Compound	Case	Functional	Remark	Result
amorphous gallium zinc oxide with an atomic Ga:Zn ratio of 5:1	O atom (bonded to 3 Ga; 2.62 Å from the defect) at interstitial H (charge -1; as H on metal; nearest metals Ga at 1.6 Å, Ga at 2.3 Å, Ga at 2.8 Å, Ga at 2.9 Å and Zn at 3.0 Å)	r2SCAN	not checked against measurements; a learned potential made the glass; usually not the lowest form at this charge; without the cell's charged background, about 0.2 eV higher per unit of positive charge; with the core hole its sign may differ	initial-state O 1s core-level binding energy shift relative to the O average in the defect-free film 0.37 eV; initial-state chemical shift of the O 1s XPS binding energy from the same atom's defect-free value -0.46 eV
amorphous Ga-Zn oxide (Ga:Zn = 1:1)	O atom (bonded to 2 Ga and 2 Zn; to 2 Ga and 1 Zn without the defect; 3.73 Å from the defect) at an O vacancy (charge +2; the missing O was bonded to 1 Ga and 3 Zn; nearest metals Ga at 2.1 Å, Zn at 2.7 Å, Zn at 2.8 Å, Zn at 2.9 Å and Ga at 3.2 Å)	r2SCAN	not checked against measurements; a learned potential made the glass; includes a lasting rearrangement of the glass; without the cell's charged background, about 0.2 eV higher per unit of positive charge; with the core hole its sign may differ	initial-state O 1s core-level binding energy shift relative to the O average in the defect-free film 0.80 eV; initial-state chemical shift of the O 1s XPS binding energy from the same atom's defect-free value 0.37 eV
amorphous InGaZnO_x (In/Ga/Zn molar ratio 1/1/2)	O atom (of a hydroxyl; neighbours Zn at 2.08 Å (which has 5 O), In at 2.10 Å (5 O), Zn at 2.22 Å (4 O); H at 1.016 Å; 1.02 Å from the defect) at interstitial H (charge -1; as a hydroxyl; nearest metals Zn at 2.2 Å, In at 2.4 Å, Zn at 2.4 Å, Zn at 2.7 Å and Zn at 3.0 Å)	r2SCAN	not checked against measurements; a learned potential made the glass; it may ionize in a larger cell; metals trap two of the electrons, and in HSE06 such forms are almost never as stable as charge +1; without the cell's charged background, about 0.2 eV higher per unit of positive charge; with the core hole its sign may differ	initial-state O 1s core-level binding energy shift relative to the O average in the defect-free film -0.20 eV; initial-state chemical shift of the O 1s XPS binding energy from the same atom's defect-free value -0.20 eV
amorphous InGaZnO_x (In/Ga/Zn molar ratio 5/1/3)	O atom (bonded to 2 In and 2 Zn; 3.30 Å from the defect) at interstitial H (charge -1; as H on metal; nearest metals Zn at 1.7 Å, In at 1.9 Å, Zn at 2.6 Å, In at 3.2 Å and In at 3.3 Å)	r2SCAN	not checked against measurements; a learned potential made the glass; usually not the lowest form at this charge; includes a lasting rearrangement of the glass; without the cell's charged background, about 0.2 eV higher per unit of positive charge; with the core hole its sign may differ	initial-state O 1s core-level binding energy shift relative to the O average in the defect-free film 0.29 eV; initial-state chemical shift of the O 1s XPS binding energy from the same atom's defect-free value 0.08 eV
amorphous indium gallium oxide with an atomic In:Ga ratio of 2:1	O atom (bonded to 4 In; 2.56 Å from the defect) at interstitial H (charge +1; as a hydroxyl; nearest metals In at 2.5 Å, In at 2.7 Å, In at 2.7 Å, In at 2.8 Å and In at 2.9 Å)	r2SCAN	not checked against measurements; a learned potential made the glass; without the cell's charged background, about 0.2 eV higher per unit of positive charge; with the core hole its sign may differ	initial-state O 1s core-level binding energy shift relative to the O average in the defect-free film 0.48 eV; initial-state chemical shift of the O 1s XPS binding energy from the same atom's defect-free value 0.27 eV
amorphous Ga-Zn oxide (Ga:Zn = 1:5)	O atom (bonded to 4 Zn; 3.04 Å from the defect) at an O vacancy holding one H (charge -1; as H on metal; the missing O was bonded to 4 Zn; nearest metals Zn at 1.6 Å, Zn at 1.7 Å, Zn at 1.7 Å, Zn at 2.2 Å and Zn at 3.5 Å)	r2SCAN	not checked against measurements; a learned potential made the glass; metals trap two of the electrons, and in HSE06 such forms are almost never as stable as charge +1; without the cell's charged background, about 0.2 eV higher per unit of positive charge; with the core hole its sign may differ	initial-state O 1s core-level binding energy shift relative to the O average in the defect-free film -0.15 eV; initial-state chemical shift of the O 1s XPS binding energy from the same atom's defect-free value 0.03 eV
amorphous indium gallium oxide with an atomic In:Ga ratio of 3:1	O atom (bonded to 2 In and 1 Ga; 2.50 Å from the defect) at an O vacancy (charge +2; the missing O was bonded to 4 In; nearest metals In at 2.5 Å, In at 2.6 Å, In at 2.7 Å, In at 2.8 Å and Ga at 2.9 Å)	r2SCAN	not checked against measurements; a learned potential made the glass; without the cell's charged background, about 0.2 eV higher per unit of positive charge; with the core hole its sign may differ	initial-state O 1s core-level binding energy shift relative to the O average in the defect-free film 0.09 eV; initial-state chemical shift of the O 1s XPS binding energy from the same atom's defect-free value 0.34 eV
amorphous indium zinc oxide with an atomic In:Zn ratio of 2:1	O atom (bonded to 1 In and 3 Zn; 3.26 Å from the defect) at interstitial H (charge -1; as a hydroxyl; nearest metals Zn at 2.3 Å, Zn at 2.4 Å, Zn at 2.7 Å, In at 2.7 Å and In at 3.0 Å)	r2SCAN	not checked against measurements; a learned potential made the glass; it may ionize in a larger cell; metals trap two of the electrons, and in HSE06 such forms are almost never as stable as charge +1; without the cell's charged background, about 0.2 eV higher per unit of positive charge; with the core hole its sign may differ	initial-state O 1s core-level binding energy shift relative to the O average in the defect-free film 0.21 eV; initial-state chemical shift of the O 1s XPS binding energy from the same atom's defect-free value 0.16 eV
amorphous Ga2O3	O atom (bonded to 3 Ga; 2.65 Å from the defect) at interstitial H (charge -1; as H on metal; nearest metals Ga at 1.6 Å, Ga at 2.5 Å, Ga at 3.0 Å, Ga at 3.2 Å and Ga at 3.3 Å)	r2SCAN	not checked against measurements; a learned potential made the glass; usually not the lowest form at this charge; includes a lasting rearrangement of the glass; without the cell's charged background, about 0.2 eV higher per unit of positive charge; with the core hole its sign may differ	initial-state O 1s core-level binding energy shift relative to the O average in the defect-free film -0.86 eV; initial-state chemical shift of the O 1s XPS binding energy from the same atom's defect-free value -0.58 eV
amorphous indium zinc oxide with an atomic In:Zn ratio of 1:5	O atom (bonded to 4 Zn; 1.69 Å from the defect) at an O vacancy (charge +2; the missing O was bonded to 1 In and 3 Zn; nearest metals Zn at 1.7 Å, Zn at 1.9 Å, Zn at 2.5 Å, In at 2.7 Å and Zn at 3.3 Å)	r2SCAN	not checked against measurements; a learned potential made the glass; includes a lasting rearrangement of the glass; without the cell's charged background, about 0.2 eV higher per unit of positive charge; with the core hole its sign may differ	initial-state O 1s core-level binding energy shift relative to the O average in the defect-free film 0.56 eV; initial-state chemical shift of the O 1s XPS binding energy from the same atom's defect-free value 0.37 eV
amorphous InGaZnO4 (cooled at 270 K/ps)	O atom (bonded to 2 Ga and 2 Zn; 3.68 Å from the defect) at interstitial H (charge -1; as a hydroxyl; nearest metals Zn at 2.3 Å, Zn at 2.4 Å, In at 3.0 Å, Ga at 3.0 Å and In at 3.0 Å)	r2SCAN	not checked against measurements; a learned potential made the glass; metals trap two of the electrons, and in HSE06 such forms are almost never as stable as charge +1; without the cell's charged background, about 0.2 eV higher per unit of positive charge; with the core hole its sign may differ	initial-state O 1s core-level binding energy shift relative to the O average in the defect-free film 0.17 eV; initial-state chemical shift of the O 1s XPS binding energy from the same atom's defect-free value 0.12 eV
amorphous indium gallium oxide with an atomic In:Ga ratio of 1:1	O atom (bonded to 1 In and 2 Ga; to 2 In and 1 Ga without the defect; 3.24 Å from the defect) at interstitial H (charge +1; as a hydroxyl; nearest metals Ga at 2.5 Å, In at 2.6 Å, Ga at 2.6 Å, Ga at 2.7 Å and In at 2.8 Å)	r2SCAN	not checked against measurements; a learned potential made the glass; includes a lasting rearrangement of the glass; without the cell's charged background, about 0.2 eV higher per unit of positive charge; with the core hole its sign may differ	initial-state O 1s core-level binding energy shift relative to the O average in the defect-free film -0.12 eV; initial-state chemical shift of the O 1s XPS binding energy from the same atom's defect-free value 0.34 eV
amorphous In-Ga-Zn oxide (In:Ga:Zn = 10:1:1)	O atom (bonded to 3 In; 3.05 Å from the defect) at interstitial H (charge +1; as a hydroxyl; nearest metals In at 2.8 Å, In at 2.9 Å, In at 2.9 Å, In at 3.0 Å and In at 3.0 Å)	r2SCAN	not checked against measurements; a learned potential made the glass; includes a lasting rearrangement of the glass; without the cell's charged background, about 0.2 eV higher per unit of positive charge; with the core hole its sign may differ	initial-state O 1s core-level binding energy shift relative to the O average in the defect-free film -0.35 eV; initial-state chemical shift of the O 1s XPS binding energy from the same atom's defect-free value -0.06 eV
amorphous InGaZnO_x (In/Ga/Zn molar ratio 2/3/1)	O atom (bonded to 2 In and 1 Ga; 3.83 Å from the defect) at an O vacancy holding one H (charge -1; as H on metal; the missing O was bonded to 3 In; nearest metals In at 1.8 Å, In at 2.3 Å, In at 2.5 Å, Zn at 2.9 Å and Ga at 3.0 Å)	r2SCAN	not checked against measurements; a learned potential made the glass; metals trap two of the electrons, and in HSE06 such forms are almost never as stable as charge +1; without the cell's charged background, about 0.2 eV higher per unit of positive charge; with the core hole its sign may differ	initial-state O 1s core-level binding energy shift relative to the O average in the defect-free film -0.01 eV; initial-state chemical shift of the O 1s XPS binding energy from the same atom's defect-free value -0.08 eV
amorphous In-Ga oxide (In:Ga = 1:2)	O atom (bonded to 3 In and 1 Ga; 3.56 Å from the defect) at interstitial H (charge -1; as H on metal; nearest metals Ga at 1.7 Å, In at 2.1 Å, Ga at 2.5 Å, Ga at 3.1 Å and Ga at 3.4 Å)	r2SCAN	not checked against measurements; a learned potential made the glass; usually not the lowest form at this charge; without the cell's charged background, about 0.2 eV higher per unit of positive charge; with the core hole its sign may differ	initial-state O 1s core-level binding energy shift relative to the O average in the defect-free film -0.01 eV; initial-state chemical shift of the O 1s XPS binding energy from the same atom's defect-free value -0.03 eV
amorphous indium gallium oxide with an atomic In:Ga ratio of 1:5	O atom (bonded to 1 In and 2 Ga; 3.33 Å from the defect) at an O vacancy (charge 0; the missing O was bonded to 1 In and 2 Ga; nearest metals Ga at 1.4 Å, In at 1.7 Å, Ga at 2.6 Å, Ga at 3.5 Å and Ga at 3.5 Å)	r2SCAN	not checked against measurements; a learned potential made the glass; includes a lasting rearrangement of the glass; with the core hole its sign may differ	initial-state O 1s core-level binding energy shift relative to the O average in the defect-free film -0.15 eV; initial-state chemical shift of the O 1s XPS binding energy from the same atom's defect-free value 0.03 eV
amorphous InGaZnO_x (In/Ga/Zn molar ratio 4/2/3)	O atom (bonded to 2 In and 2 Zn; 2.78 Å from the defect) at an O vacancy holding one H (charge -1; as H on metal; the missing O was bonded to 1 In, 1 Ga and 2 Zn; nearest metals Zn at 1.6 Å, Ga at 1.7 Å, Zn at 2.0 Å, In at 2.6 Å and Zn at 3.2 Å)	r2SCAN	not checked against measurements; a learned potential made the glass; it may ionize in a larger cell; metals trap two of the electrons, and in HSE06 such forms are almost never as stable as charge +1; without the cell's charged background, about 0.2 eV higher per unit of positive charge; with the core hole its sign may differ	initial-state O 1s core-level binding energy shift relative to the O average in the defect-free film 0.29 eV; initial-state chemical shift of the O 1s XPS binding energy from the same atom's defect-free value 0.03 eV
amorphous InGaZnO_x (In/Ga/Zn molar ratio 5/1/6)	O atom (bonded to 1 In, 1 Ga and 1 Zn; 3.06 Å from the defect) at interstitial H (charge -1; as H on metal; nearest metals In at 1.8 Å, In at 1.9 Å, In at 2.8 Å, Ga at 3.1 Å and In at 3.5 Å)	r2SCAN	not checked against measurements; a learned potential made the glass; usually not the lowest form at this charge; includes a lasting rearrangement of the glass; without the cell's charged background, about 0.2 eV higher per unit of positive charge; with the core hole its sign may differ	initial-state O 1s core-level binding energy shift relative to the O average in the defect-free film -0.51 eV; initial-state chemical shift of the O 1s XPS binding energy from the same atom's defect-free value -0.30 eV
amorphous InGaZnO_x (In/Ga/Zn molar ratio 4/1/1)	O atom (neighbours Ga at 1.90 Å (which has 5 O), Zn at 2.05 Å (4 O), Zn at 2.06 Å (4 O), In at 2.16 Å (7 O)), quenched, defect-free, sample ID 6	r2SCAN	not checked against measurements; a learned potential made the glass	initial-state O 1s core-level binding energy shift relative to the O average in the defect-free film -0.08 eV
amorphous InGaZnO_x (In/Ga/Zn molar ratio 3/1/2)	O atom (bonded to 1 In, 1 Ga and 1 Zn; 2.58 Å from the defect) at an O vacancy holding one H (charge -1; as H on metal; the missing O was bonded to 1 In and 3 Zn; nearest metals Zn at 1.7 Å, Zn at 1.9 Å, In at 2.0 Å, Zn at 2.1 Å and Zn at 3.3 Å)	r2SCAN	not checked against measurements; a learned potential made the glass; it may ionize in a larger cell; metals trap two of the electrons, and in HSE06 such forms are almost never as stable as charge +1; without the cell's charged background, about 0.2 eV higher per unit of positive charge; with the core hole its sign may differ	initial-state O 1s core-level binding energy shift relative to the O average in the defect-free film -0.53 eV; initial-state chemical shift of the O 1s XPS binding energy from the same atom's defect-free value -0.05 eV
amorphous indium zinc oxide with an atomic In:Zn ratio of 5:1	O atom (bonded to 3 In; 3.14 Å from the defect) at interstitial H (charge +1; as a hydroxyl; nearest metals In at 2.6 Å, In at 2.8 Å, In at 2.9 Å, In at 2.9 Å and In at 3.1 Å)	r2SCAN	not checked against measurements; a learned potential made the glass; without the cell's charged background, about 0.2 eV higher per unit of positive charge; with the core hole its sign may differ	initial-state O 1s core-level binding energy shift relative to the O average in the defect-free film -0.41 eV; initial-state chemical shift of the O 1s XPS binding energy from the same atom's defect-free value 0.13 eV
amorphous InGaZnO_x (In/Ga/Zn molar ratio 3/2/1)	O atom (bonded to 3 In and 1 Ga; 3.07 Å from the defect) at interstitial H (charge +1; as a hydroxyl; nearest metals Zn at 2.4 Å, Ga at 2.5 Å, Zn at 2.5 Å, In at 2.9 Å and In at 3.1 Å)	r2SCAN	not checked against measurements; a learned potential made the glass; without the cell's charged background, about 0.2 eV higher per unit of positive charge; with the core hole its sign may differ	initial-state O 1s core-level binding energy shift relative to the O average in the defect-free film 0.50 eV; initial-state chemical shift of the O 1s XPS binding energy from the same atom's defect-free value 0.13 eV
amorphous InGaZnO_x (In/Ga/Zn molar ratio 1/3/6)	O atom (bonded to 1 In, 1 Ga and 2 Zn; to 1 Ga and 2 Zn without the defect; 3.56 Å from the defect) at interstitial H (charge -1; as a hydroxyl; nearest metals Zn at 2.5 Å, Zn at 2.6 Å, In at 2.7 Å, In at 2.8 Å and In at 3.1 Å)	r2SCAN	not checked against measurements; a learned potential made the glass; metals trap two of the electrons, and in HSE06 such forms are almost never as stable as charge +1; without the cell's charged background, about 0.2 eV higher per unit of positive charge; with the core hole its sign may differ	initial-state O 1s core-level binding energy shift relative to the O average in the defect-free film -0.04 eV; initial-state chemical shift of the O 1s XPS binding energy from the same atom's defect-free value 0.34 eV
amorphous InGaZnO_x (In/Ga/Zn molar ratio 3/1/1)	O atom (bonded to 4 In; 3.92 Å from the defect) at an O vacancy holding two H (charge +2; as one H on metal and a hydroxyl; the missing O was bonded to 2 In and 1 Ga; nearest metals Ga at 1.7 Å, In at 2.3 Å, In at 2.9 Å, In at 3.3 Å and Zn at 3.4 Å)	r2SCAN	not checked against measurements; a learned potential made the glass; includes a lasting rearrangement of the glass; without the cell's charged background, about 0.2 eV higher per unit of positive charge; with the core hole its sign may differ	initial-state O 1s core-level binding energy shift relative to the O average in the defect-free film 0.35 eV; initial-state chemical shift of the O 1s XPS binding energy from the same atom's defect-free value 0.22 eV